Simulation summary

Compound, Space group, Case, Theory, Remark, Typical distance from F to the nearest F [Å], Typical distance from F to the nearest Ta [Å], Typical distance from Ta to the nearest Ta [Å]
Ta, Im-3m, "randomly placed interstitial F atoms, 12.0 per 100 lattice sites", PBEsol, not fully relaxed, 2.56, 2.08, 2.72